First-principles data

1. OH-covered a-SiO2 with 4.1 OH sites per nm², reaction O-H* + GaMe3 → O-GaMe2* + CH4 (first ligand exchange), calculated in a cell of 1.45 square nanometers: transition-state theory on HSE06-D3(BJ)//r2SCAN+rVV10 with a ωB97M-V cluster correction (remark: r2SCAN+rVV10 missed its lab check on barriers; one patch of a glass that a learned potential made) log10 reaction rate (s⁻¹ per free site, from the gas, 1 Torr, 100 °C) 4.7, log10 reaction rate (s⁻¹ per free site, from the gas, 1 Torr, 200 °C) 3.7, log10 reaction rate (s⁻¹ per free site, from the gas, 1 Torr, 300 °C) 3.1, log10 reaction rate (s⁻¹ per free site, from the gas, 1 Torr, 400 °C) 2.7, lg(k/s⁻¹) for passage over the barrier from the adsorbed state at 100 °C 7.7, lg(k/s⁻¹) for passage over the barrier from the adsorbed state at 200 °C 8.8